Simulation summary

## Cu7Cd [Fm-3m], at 10 GPa
LAK results
density of states within about 0.2 eV of the Fermi level: 0.286 states/eV per atom

## Pb₂ZnSnTe₄ [P4/mmm, tetragonal], under an applied pressure of 1.5 GPa
SOGGA results
volume: 29.0 Å³ per atom

## BaSrHg2P2 [P-3m1]
MACE-MPA-0 (machine-learned potential) results
elastic constant C44: 22.44 GPa
Poisson's ratio (Hill average): 0.360
longitudinal speed of sound in a polycrystal: 2.878 km/s
transverse speed of sound in a polycrystal: 1.347 km/s
elastic Debye temperature: 148.0 K

## Sr2Au2Bi [P4/mbm]
MACE-MPA-0 (machine-learned potential) results
volume: 29.6 Å³ per atom

## Pb₃SSe₂ [P3̄m1, trigonal]
DFT (LDA) results
calculated smallest direct gap: 0.281 eV

## C₂₀H₁₂F₂N₄O₄ [C2/c, monoclinic], +1.5% biaxial strain parallel to (100), zero out-of-plane strain
HSE06+D3(BJ) results
remark: doubtful
hole mass (harmonic mean over directions): 5.438 m_e

## Rh₅Co [Cmmm, orthorhombic]
SevenNet-0 (machine-learned potential) results
volume: 13.7 Å³ per atom

## GaAl₄P₂As₃ [R3m, rhombohedral]
DFT-HSE06 results
calculated smallest direct gap: 2.480 eV